First-principles data

When the aqueous cleavage of the Si-O bond of Si(OH)2F-OH by HF with H3O⁺ (3 further explicit waters, etchant at 1 mol/L, its parts already together, associative path) is calculated with ωB97M-V/SMD//B3LYP-D4 (remark: this method missed its lab check; in ωB97M-V/SMD it lies below a neighboring minimum, so is no barrier from that side), the Gibbs energy of the second transition state relative to the separated reactants (H transfer, 25 °C) is 26.8 kJ/mol.

When the etch step (*O)SiF3 + HBr(g) → *OH + SiBrF3(g) (HBr breaking the last Si-O back bond; once the site has reacted with 1 HF) on α-quartz SiO2(0001) surface with 9.7 geminal OH groups per nm² (lateral cell size: 1.44 nm²) is calculated with r²SCAN+rVV10 (remark: charges from the smooth valence density), the Bader charge of the reacting O atom at the transition state is -1.57 e, the Bader charge of the reacting Si atom at the transition state is 3.22 e, the Bader charge of the reacting Br atom at the transition state is -0.66 e and the Bader charge of the reacting H atom at the transition state is 0.69 e.

We ran transition-state theory on HSE06-D3(BJ)//r²SCAN+rVV10 on the reaction Sn (second layer) + Si (top layer) → Sn (top layer) + Si (second layer) (direct exchange between the top two layers; the two bonded atoms swap places directly, with no adatom or vacancy to help) on chlorine-terminated Si(001)-2×1 surface, in-plane strain −1.5% (positive = tensile) (2.29 nm² simulation cell) (remark: not checked against measurements) and found that its log10 of the rate constant of crossing the barrier in s⁻¹ (400 °C) is -8.7, its log10 of the rate constant of crossing the barrier in s⁻¹ (600 °C) is -3.4, its log10 of the rate constant of crossing the barrier in s⁻¹ (800 °C) is -0.1 and its log10 of the rate constant of crossing the barrier in s⁻¹ (1000 °C) is 2.2.

When the reaction Ti(HN(CH3)2)(NH)* → Ti(NH)* + HN(CH3)2* on N/Ti-terminated TiN(100) is calculated with harmonic transition-state theory on RPBE//rev-vdW-DF2, the log10 of the forward rate constant in s⁻¹ (200 °C) is 2.1, the log10 of the forward rate constant in s⁻¹ (300 °C) is 3.9, the log10 of the forward rate constant in s⁻¹ (400 °C) is 5.2 and the log10 of the backward rate constant in s⁻¹ (300 °C, per site at unit coverages) is 10.0.

When a Ga atom (bonded to 6 O at 1.92 to 2.09 Å) in amorphous InGaZnO4 (defect-free, quenched sample 4) is calculated with r²SCAN with semicore states (remark: such values missed their lab check; a learned potential made the glass), the quadrupole coupling C_Q of ⁷¹Ga is 14.2 MHz.

We ran r2SCAN meta-GGA on substitutional zirconium on the gallium site (Zr_Ga) in β-gallium oxide (space group C2/m) (4i Wyckoff site, 6 O neighbours, mean distance 2.00 Å) and found that its Bader charge of the Zr atom (defect charge +1) is 2.70 e.

When hexafluorobutadiene adsorbed on Si(100)-(2×1), with one NH2 and one H on each dimer, and every NH2 on the same side of the row (molecular adsorption, coverage 0.85 nm⁻²) is calculated with r²SCAN+rVV10 (remark: not checked against measurements; at best metastable, as a reacted form is lower in r2SCAN+rVV10), the adsorption energy (negative if bound) is -0.43 eV.

When the reaction W(CH2)(CH3)5* → W(CH3)5* + CH2* on W(110) is calculated with harmonic transition-state theory on optB88-vdW//rev-vdW-DF2 (remark: the same calculation in rev-vdW-DF2 missed its lab check on barriers; a lower path, on which other bonds change too, may exist; a reactant or product has no intact minimum), the log10 of the backward rate constant in s⁻¹ (300 °C, per site at unit coverages) is -1.0.

When a Pca2_1 Hf0.5Zr0.5O2 (100) slab in vacuum (6 cation layers) (polar axis c, Hf and Zr in alternate planes, 1×2 cell, bare, doped with 1 La for Hf and 1 interstitial H per 51 Å² cell, dopants in the second cation layer at the face with the lower vacuum level before doping) is calculated with r²SCAN+rVV10 (remark: not checked against measurements; includes a move of the H to the surface), the solution energy (taking up hexagonal La2O3 and H2O and giving off monoclinic HfO2) is -0.372 eV per La and the change on doping in the vacuum-level step (face with the higher vacuum level before doping minus face with the lower vacuum level before doping) is 0.74 eV.

We ran DFT (PBEsol) on interfacial B in the Cu(111)/N-TiN(111) coincidence interface (N-terminated TiN) (solute coverage 1 atom per 0.66 nm², 4:3 coincidence cell, 30° rotation, TiN strained -2.4% and -2.4%) (remark: not checked against measurements; an idealized interface, with no sites tried inside the TiN) and found that its segregation energy from an interstitial site in bulk Cu (negative if bound) (most stable site) is -1.76 eV.

We ran r²SCAN+rVV10 on a surface Al atom (bonded to 5 O, and to N of the adsorbate; 0.9 Å below the adsorbate-free surface's top heavy atom) beside the adsorbed product of the step OH* + aniline → NHPh* + H2O on hydroxylated α-Al2O3(0001) (15.3 bridging OH/nm²) (areal coverage of 0.73 per square nanometer) (remark: the product may have lower forms) and found that its shortest bond length Al-O is 1.82 Å, its longest bond length Al-O is 1.94 Å and its bond length Al-N (to the adsorbate) is 1.92 Å.

We ran ωB97M(2)//PBE0-D3(BJ) on the gas-phase reaction W(OtBu)5 → W(OH)(OtBu)4 + Me2C=CH2 (remark: not checked against measurements) and found that its reaction enthalpy at 298 K is 53.5 kJ/mol.

We ran HSE06 hybrid DFT on a pair of oxygen atoms replacing neighboring selenium atoms on opposite faces of a free-standing 2H-phase WSe2 monolayer (remark: a lower bound, as the guest's own compounds aren't counted; not checked against measurements) and found that its formation energy when neutral (W-rich, with O from O2 gas) is -4.92 eV and its formation energy when neutral (Se-rich, with O from O2 gas) is -2.97 eV.

When bis(ethylcyclopentadienyl)ruthenium adsorbed on a full inhibitor layer of 1-hexyne (bound by BuCCH → C6H9* + ½ H2; 6.1 per nm²) on clean Cu(111) (1.48 nm² periodic slab model) is calculated with r²SCAN+rVV10 (remark: not checked against measurements), the molecular adsorption energy (negative if bound) is -0.41 eV.

We ran scalar-relativistic PBE0 on a pair of neutral Al and Pt atoms in vacuum (spin-polarized (unrestricted), lowest state found) (remark: unlike r2SCAN's) and found that its net number of unpaired spins (1 Å apart) is 1.

We ran harmonic transition-state theory on RPBE//rev-vdW-DF2 on the reaction SiF(CH3)3* → SiF(CH3)2* + CH3* on Mo(110) (remark: a lower path, on which other bonds change too, may exist) and found that its log10 of the backward rate constant in s⁻¹ (300 °C, per site at unit coverages) is -5.0 and its log10 of the reaction probability per collision from the gas (300 °C) is -20.2.

When the gas-phase dissociative electron attachment e⁻ + TeH(tBu) → Te(tBu) + H⁻ is calculated with r²SCAN-D4//ωB97X-D3(BJ) (remark: not checked against measurements), the thermochemical threshold energy at 0 K is 2.01 eV.

When H2O adsorbed on a full inhibitor layer of methanesulfonic acid (bound by MeSO3H + NH2* → CH3SO3* + NH3; 3.4 per nm²) on amorphous Si3N4 with 4.3×10¹⁴ cm⁻² NH2 and 4.3×10¹⁴ cm⁻² NH (10 Pa gas pressure, 1.16 nm² cell) is calculated with transition-state theory on r²SCAN+rVV10 (remark: this method missed its lab check on layers' densities and losses; one patch of a glass that a learned potential made; the slab has a lower form), the log10 of the equilibrium fractional coverage by the intact molecule, ignoring reactions (250 °C) is -6.0.

We ran r2SCAN meta-GGA on WSi2 (space group I4/mmm) (C11b structure, in biaxial tension in (001), equal strains in the plane, free along its normal) (remark: past the first instability in r2SCAN) and found that its in-plane normal stress (along [100], at the highest stress, positive in tension) is 38.6 GPa, its in-plane normal stress (perpendicular to [100] in the plane, at the highest stress, positive in tension) is 38.6 GPa, its shortest Si-Si distance (among the unstrained crystal's neighbours, at the highest stress) is 2.44 Å, its longest Si-Si distance (among the unstrained crystal's neighbours, at the highest stress) is 2.94 Å, its shortest W-Si distance (among the unstrained crystal's neighbours, at the highest stress) is 2.53 Å and its longest W-Si distance (among the unstrained crystal's neighbours, at the highest stress) is 2.90 Å.

We ran PBE0-D3(BJ) on r²SCAN+rVV10 geometries on one HCl molecule in BPSG with an atomic ratio B:P:Si = 3:2:14 (modeled as Si28B6P4O75) (remark: not checked against measurements; the glass is a bond-switching model; for the intact gas, which may also react with the glass) and found that its solution energy at the lowest site (from the free gas, negative if bound, median over 5 cells) is -0.51 eV.

When the aqueous cleavage of the Si-N bond of Si(NH2)3-NH2 (a cluster model of silicon nitride) by water (helped by H3PO4) (3 further explicit waters, etchant at 1 mol/L, associative path) is calculated with ωB97M-V/C-PCM//B3LYP-D4 (remark: this method missed its lab check), the Gibbs energy of the reactant complex relative to the separated reactants (25 °C) is -12.8 kJ/mol, the Gibbs energy of the first transition state relative to the separated reactants (Si-O forms, 25 °C) is 39.4 kJ/mol, the Gibbs energy of the first intermediate relative to the separated reactants (adduct, 25 °C) is -1.0 kJ/mol, the Gibbs energy of the second transition state relative to the separated reactants (H transfer, 25 °C) is 15.2 kJ/mol, the Gibbs energy of the second intermediate relative to the separated reactants (adduct, 25 °C) is 9.3 kJ/mol and the Gibbs energy of the third intermediate relative to the separated reactants (adduct, 25 °C) is -62.2 kJ/mol.

We ran RPBE on a single Mo adatom on Pt(111) covered by one pseudomorphic Ag layer (remark: not checked against measurements; the added element's arrangement is assumed) and found that its hopping diffusion barrier in the easiest direction is 0.026 eV.

We ran r²SCAN+rVV10//rev-vdW-DF2 on the reaction Rh(acac)(CO)* → Rh(CO)* + acac* on Al/Rh-terminated RhAl(110) (acac: acetylacetonate) (remark: this method puts whole depositions too far uphill) and found that its reaction energy (each species adsorbed separately) is 0.38 eV.

When dissociative electron attachment to gas-phase TaOI yielding TaO⁻ + I is calculated with r²SCAN-D4//ωB97X-D3(BJ) (remark: not checked against measurements; a ground state's spin is unsure), the thermochemical threshold energy at 0 K is 2.35 eV.